Crystal & Case & Theory & Remark & Result \\
\hline
bare TiN(100) & reaction C5H7N2* + H2 → IMe + H* at a full inhibitor layer of 1,3-dimethylimidazol-2-ylidene (bound by IMe → C5H7N2* + ½ H2; 3.4 per nm²), 1.78 nm² cell, gas at 10 Pa & transition-state theory on r2SCAN+rVV10 & this method missed its lab check on layers' densities and losses; a higher saddle may lie on the way & Arrhenius activation energy of the reaction from the adsorbed state (250 °C) 0.88 eV; log10 of the prefactor of the reaction from the adsorbed state in s⁻¹ (250 °C) 10.3; log10 of the rate constant of the reaction from the adsorbed state in s⁻¹ (250 °C) 1.8; log10 of the reverse rate constant in s⁻¹ (250 °C) 7.0; log10 of the reaction probability per collision (250 °C) -15.0 \\
amorphous HfO$_{2}$ with 6.7×10¹⁴ OH/cm² & reaction O-H* + InMe3 → O-InMe2* + CH4 (InMe3 = trimethylindium) at a full inhibitor layer of (dimethylamino)trimethylsilane (bound by SiMe3(NMe2) + H* → SiC3H9* + C2H7N; 2.5 per nm²), lateral cell area 1.19 nm², under 10 Pa of gas & transition-state theory on ωB97M-V//r2SCAN+rVV10 & not checked against measurements; one patch of a glass that a learned potential made; with estimated vibrations & Arrhenius activation energy of the reaction from the adsorbed state (250 °C) 0.72 eV; log10 of the rate constant of the reaction from the adsorbed state in s⁻¹ (250 °C) 6.2; log10 of the reverse rate constant in s⁻¹ (250 °C) 1.1; log10 of the reaction probability per collision (250 °C) -6.3 \\
bare Ru(0001) & reaction [C4H9S]* + Hf(MeCp)2Me2 → Me* + [C4H9S]Hf(MeCp)2Me (Hf(MeCp)2Me2 = dimethylbis(methylcyclopentadienyl)hafnium) at a full inhibitor layer of butanethiol (bound by BuSH → C4H9S* + ½ H2; 5.7 per nm²), 1.57 nm² cell, gas at 10 Pa & transition-state theory on r2SCAN+rVV10 & not checked against measurements; a structure isn't fully relaxed; an inhibitor lifts off the surface, over an unknown barrier; from a constrained structure, not a true saddle; with estimated vibrations & Arrhenius activation energy of the reaction from the adsorbed state (250 °C) 3.59 eV; log10 of the prefactor of the reaction from the adsorbed state in s⁻¹ (250 °C) 11.2; log10 of the rate constant of the reaction from the adsorbed state in s⁻¹ (250 °C) -23.4; log10 of the reaction probability per collision (250 °C) -37.1 \\
bare W(110) & reaction HfCpCl3 → C5H4Cl3Hf* + H* (by C-H scission; HfCpCl3 = trichloro(cyclopentadienyl)hafnium) at a full inhibitor layer of butanethiol (bound by BuSH → C4H9S* + ½ H2; 6.1 per nm²), less one molecule per cell,, 1.48 nm² cell, gas at 10 Pa & transition-state theory on r2SCAN+rVV10 & not checked against measurements; the inhibitors move aside, over an unknown barrier; the reference layer relaxed to a lower form; with estimated vibrations & Arrhenius activation energy of the reaction from the adsorbed state (250 °C) 1.18 eV; log10 of the prefactor of the reaction from the adsorbed state in s⁻¹ (250 °C) 12.2; log10 of the rate constant of the reaction from the adsorbed state in s⁻¹ (250 °C) 0.8; log10 of the reverse rate constant in s⁻¹ (250 °C) 0.1; log10 of the reaction probability per collision (250 °C) -12.8 \\
dehydrated amorphous SiO$_{2}$ with 1.4 free OH groups per nm² and strained, exposed Si atoms & reaction Ru(EtCp)2 → RuC14H17* + H* (Ru(EtCp)2 = bis(ethylcyclopentadienyl)ruthenium) at a full inhibitor layer of aniline (bound by aniline → C6H6N* + H*; 1.4 per nm²), less one molecule per cell,, lateral cell area 1.45 nm², under 10 Pa of gas & transition-state theory on ωB97M-V//r2SCAN+rVV10 & not checked against measurements; an unconfirmed saddle; crowded by its periodic images; one patch of a glass that a learned potential made; the slab has a lower form; with estimated vibrations & Arrhenius activation energy of the reaction from the adsorbed state (250 °C) 0.95 eV; log10 of the rate constant of the reaction from the adsorbed state in s⁻¹ (250 °C) 1.9 \\
pristine Cu(111) & reaction Hf(OiPr)4 → C12H27HfO4* + H* (by C-H scission; Hf(OiPr)4 = tetraisopropoxohafnium), lateral cell area 1.48 nm², under 10 Pa of gas & transition-state theory on optB88-vdW//r2SCAN+rVV10 & r2SCAN+rVV10 missed its lab check on sticking probabilities & Arrhenius activation energy of the reaction from the adsorbed state (250 °C) 0.86 eV; log10 of the rate constant of the reaction from the adsorbed state in s⁻¹ (250 °C) 4.1; log10 of the reverse rate constant in s⁻¹ (250 °C) 10.0; log10 of the reaction probability per collision (250 °C) -0.1 \\
a-Si$_{3}$N$_{4}$ with 4.3 NH$_{2}$/nm² and 4.3 NH/nm² & reaction N-H* + Ru(EtCp)2 → N-Ru(EtCp)* + EtCpH (Ru(EtCp)2 = bis(ethylcyclopentadienyl)ruthenium) at a full inhibitor layer of (3-aminopropyl)triethoxysilane (bound by APTES → SiC9H22NO3* + H*; 1.7 per nm²), less one molecule per cell,, lateral cell area 1.16 nm², under 10 Pa of gas & transition-state theory on r2SCAN+rVV10 & not checked against measurements; an unconfirmed saddle; its edge-sharing tetrahedra may be unusually reactive; one patch of a glass that a learned potential made; the slab has a lower form; with estimated vibrations & Arrhenius activation energy of the reaction from the adsorbed state (250 °C) 2.47 eV; log10 of the prefactor of the reaction from the adsorbed state in s⁻¹ (250 °C) 12.9; log10 of the rate constant of the reaction from the adsorbed state in s⁻¹ (250 °C) -10.8; log10 of the reverse rate constant in s⁻¹ (250 °C) 10.7; log10 of the reaction probability per collision (250 °C) -20.1 \\